vdW-DF predicts that ZrSe2I2 (P-1) has a computed band-gap energy of 1.14 eV.

HSE predicts that the Ir-Rh-Co compound IrRh5Co8 (C2) has a computed band-gap energy of 0.00 eV.

GGA-PBEsol predicts that RbMgCrBr6 (rubidium magnesium chromium bromide) (P312) has a computed band-gap energy of 1.66 eV.

PBEsol+D3(BJ) gives Ga4S4TeSe (Imm2) a computed band-gap energy of 2.06 eV.

HSE gives V5Al4 (I4/mmm) a computed band-gap energy of 0.00 eV.

DSH predicts that Sr2Cu2SSeF2 (P4mm) has a computed band-gap energy of 3.39 eV.

HSEsol predicts that a (110) slab of Ti-Ni-Cu-Al compound TiNiCuAl (slab thickness of about 8 Å) has a computed band-gap energy of 0.00 eV.

HSE gives a (110)-oriented surface of La-Ni-Zn compound LaNi3Zn2 (Cmcm) (film 6.1 angstroms in thickness) a computed band-gap energy of 0.00 eV.

r2SCAN+SOC predicts that the (100) surface of Zr3SiO (Cmcm) (5.2 Å film) has a computed band-gap energy of 0.00 eV.

MS-B86bl gives YPt3As (yttrium platinum arsenide) (I4mm) a computed band-gap energy of 0.00 eV.

HSEsol predicts that a (100) film of Fe3Ir8 (about 8 Å thick ({510} on the underlying cubic axes), with Co for the outermost Ir) has a computed band-gap energy of 0.00 eV.

HSE predicts that La4YSe5 (lanthanum yttrium selenide) (I4/mmm) has a computed band-gap energy of 0.00 eV.